Calculated properties

ωB97X-D3(BJ) gives gaseous BF(NH2)2 (name: diaminofluoroborane) a B-F distance of 1.357 Å, a B-N distance (center to ligand) of 1.415 Å, a F-B-N angle of 118 degrees and a N-B-N angle of 125 degrees.